| crystal | case | method | remark | result |
|---|---|---|---|---|
| I in place of one Ir atom 4.4 Å below the Ir(111) surface | - | rev-vdW-DF2 | this method missed its lab check on pure metals | substitutional formation energy E_f (μ_I from gaseous HI minus 1/2 H2, μ_Ir from bulk solid Ir) 4.27 eV |
| Mo(100) with one top-layer Mo atom replaced by Sn | - | BEEF-vdW on rescaled rev-vdW-DF2 geometries | the same calculation in rev-vdW-DF2 missed its lab check on pure metals | impurity formation energy E_form for Sn in place of Mo, relative to the elemental solids α-Sn and Mo -1.88 eV; segregation energy E_seg with respect to the same type of site at a depth of 4.6 Å (negative if this site is favoured) -2.96 eV |
| one hafnium atom incorporated on the nickel sublattice of NiSi at 4.0 Å below the Ni/Si-terminated (111) face | lattice constants ordered b < a < c | r²SCAN+rVV10 on rescaled rev-vdW-DF2 geometries | the same calculation in rev-vdW-DF2 missed its lab check on pure metals; metastable, as a structure with a displaced host atom lies lower | formation energy of substitutional Hf on the Ni site, referenced to solid Hf and ferromagnetic solid Ni 2.13 eV |
| substitutional As impurity at a lattice site 4.6 Å beneath the (10-10) surface of Ru | - | BEEF-vdW on rescaled rev-vdW-DF2 geometries | the same calculation in rev-vdW-DF2 missed its lab check on pure metals | E_form(As_Ru) with respect to AsH3(g) − 3/2 H2(g) and solid Ru 0.12 eV |
| Mo_Si in CoSi2(111) (Si termination, depth 1.5 Å) | - | RPBE on rescaled rev-vdW-DF2 geometries | the same calculation in rev-vdW-DF2 missed its lab check on pure metals; the thin clean slab is slightly more stable with its upper planes slid | substitutional energy of Mo at the Si site (μ_Mo and μ_Si from the pure solids) 0.73 eV; segregation energy E_seg with respect to the same type of site at a depth of 6.1 Å (negative if this site is favoured) 0.24 eV |
| substitutional Sn at the Rh site 2.3 Å below the Al/Rh-terminated RhAl(110) surface | - | RPBE on rescaled rev-vdW-DF2 geometries | the same calculation in rev-vdW-DF2 missed its lab check on pure metals; metastable, as a structure with a displaced host atom lies over 1 eV lower | impurity formation energy E_form for Sn in place of Rh, relative to the elemental solids α-Sn and Rh 3.45 eV; segregation energy E_seg with respect to the same type of site at a depth of 4.3 Å (negative if this site is favoured) -0.98 eV |
| B in place of one Si atom 1.9 Å below the Si-terminated TaSi2(10-12) surface | B relaxes off the site | BEEF-vdW on rescaled rev-vdW-DF2 geometries | the same calculation in rev-vdW-DF2 missed its lab check on pure metals | E_form(B_Si) with respect to BH3(g) − 3/2 H2(g) and solid Si 0.50 eV; segregation energy E_seg with respect to the same type of site at a depth of 4.2 Å (negative if this site is favoured) -0.11 eV |
| Br_Al in Al3Ta(110) (Al termination, depth 4.0 Å) | - | rev-vdW-DF2 | this method missed its lab check on pure metals | substitutional formation energy E_f (μ_Br from gaseous HBr minus 1/2 H2, μ_Al from bulk solid Al) 3.74 eV |
| Si-terminated MnP-type RhSi(011) with As substituted for one Rh atom 0.5 Å below the surface | axis convention b < a < c, As relaxes away from the substitutional site | rev-vdW-DF2 | this method missed its lab check on pure metals; metastable, as the impurity lies lower away from the site | E_form(As_Rh) with respect to AsH3(g) − 3/2 H2(g) and solid Rh 0.71 eV |
| oxygen replacing one tantalum atom 3.3 Å below the nitrogen-terminated (10-11) face of ε-phase TaN | off-site relaxation of O | rev-vdW-DF2 | this method missed its lab check on pure metals; metastable, as the impurity lies over 1 eV lower away from the site | E_sub (O from H2O(g) − H2(g), Ta to Ta(s)) 4.19 eV |
| W(110) with one top-layer W atom replaced by Si | - | BEEF-vdW on rescaled rev-vdW-DF2 geometries | the same calculation in rev-vdW-DF2 missed its lab check on pure metals | substitutional energy of Si at the W site (μ_Si and μ_W from the pure solids) -1.13 eV; segregation energy E_seg with respect to the same type of site at a depth of 4.4 Å (negative if this site is favoured) -1.66 eV |
| Pt substituting for one Mo atom at a depth of 4.1 Å in Si-terminated Mo3Si(110) | - | BEEF-vdW on rescaled rev-vdW-DF2 geometries | the same calculation in rev-vdW-DF2 missed its lab check on pure metals | substitutional energy of Pt at the Mo site (μ_Pt and μ_Mo from the pure solids) 1.14 eV |
| Ga substituting for one Ir atom at a depth of 0.6 Å in Si-terminated IrSi(011) | axis convention b < a < c, Ga relaxes away from the substitutional site | rev-vdW-DF2 | this method missed its lab check on pure metals | E_form(Ga_Ir) with respect to GaH3(g) − 3/2 H2(g) and solid Ir -1.14 eV |
| Al_Mo defect at a depth of 0.1 Å in Mo/Si-terminated tetragonal MoSi2(110) | - | r²SCAN+rVV10 on rescaled rev-vdW-DF2 geometries | the same calculation in rev-vdW-DF2 missed its lab check on pure metals | substitutional energy of Al at the Mo site (μ_Al and μ_Mo from the pure solids) 0.87 eV; segregation energy E_seg with respect to the same type of site at a depth of 4.6 Å (negative if this site is favoured) -2.64 eV |
| Ge in place of one Rh atom 2.2 Å below the Rh(111) surface | - | rev-vdW-DF2 | this method missed its lab check on pure metals | substitutional energy of Ge at the Rh site (μ_Ge and μ_Rh from the pure solids) -0.82 eV; segregation energy E_seg with respect to the same type of site at a depth of 4.3 Å (negative if this site is favoured) -0.27 eV |
| one copper atom incorporated on the silicon sublattice in the outermost plane of the silicon-terminated (10-12) face of NbSi2 | - | BEEF-vdW on rescaled rev-vdW-DF2 geometries | the same calculation in rev-vdW-DF2 missed its lab check on pure metals; metastable, as the impurity lies lower away from the site | substitutional energy of Cu at the Si site (μ_Cu and μ_Si from the pure solids) 1.52 eV; segregation energy E_seg with respect to the same type of site at a depth of 4.1 Å (negative if this site is favoured) -0.03 eV |